Computed values

Task: estimate the EAM (force field) result for tetragonal Ni3Ag2Cu2 (I4mm, no. 107).
Answer: volume 13 Å³ per atom